Calculated properties

When Al4PSb3 (P-4m2) is calculated with PBEsol (remark: without LO-TO splitting), the top zone-centre optical mode is 376 cm⁻¹.
When α-Sr3P2O8 (R-3m) (+1.6% biaxial strain in the (0001) plane) is calculated with LDA, the lowest Γ-point phonon frequency excluding acoustic modes (imaginary reported as negative) is 46.69 cm⁻¹, the relative permittivity εr (electronic contribution, averaged over directions) is 3.211, the directionally averaged long-wavelength refractive index is 1.792 and the linear birefringence (e-ray index minus o-ray index) is 0.011.
We ran PBEsol on Pb2SrSi2 (P-3m1) and found that its density is 6.633 g cm⁻³, its avg. NN distance rNN is 2.900 Å, its unit-cell parameter a is 4.817 Å, its length of lattice vector c is 6.955 Å and its mean bond length between the Pb site and its 4 nearest neighbours is 2.860 Å.
We ran PBEsol on Cd5SeTe4 (I4/mmm) (external pressure of 4 GPa) and found that its density of states N(E) averaged over approximately EF ± 0.2 eV is 0.403 states/eV per atom.
We ran LDA on TiZrPb2O6 (P4mm) (ε_biax = -1.2% in the (001) plane) and found that its mean atomic volume is 13 Å3/atom.
When Ru2SrCaO6 (Imm2) is calculated with r2SCAN (remark: doubtful: it includes the strain energy of another functional's geometry), the heat of formation is -2.1 eV/atom.
When MoNbS2Se2 (Pm) is calculated with LDA, the density of states N(E) averaged over approximately EF ± 0.2 eV is 0.581 states/eV per atom.
When Ga3Sb2As (Imm2) is calculated with PBE, the mean atomic volume is 28 Å3/atom.
We ran PBEsol on Al5In3P2As2Sb4 (Cm) (+1.6% biaxial strain in the (010) plane) and found that its mean atomic volume is 28 Å3/atom.
We ran PBEsol on Co7Cu (P4/mmm) (ε_biax = -0.5% in the (001) plane) and found that its density of states N(E) averaged over approximately EF ± 0.2 eV is 1.130 states/eV per atom, its spin polarisation of the electronic states near the Fermi level is -72.40 % and its largest single-site spin moment (m_max) is 1.643 μB.
We ran r2SCAN on VBi2Pb7O12 (C2) and found that its net magnetic moment μ is 0.0 Bohr magnetons per atom.
We ran PBEsol on Sn3Ge3N8 (Pm) (+2.25% (001) biaxial strain, out-of-plane dimension fixed) and found that its avg. NN distance rNN is 1.915 Å, its minimum first-shell coordination distance d_min of Sn is 2.001 Å and its maximum distance from Sn to its first-shell neighbors is 2.078 Å.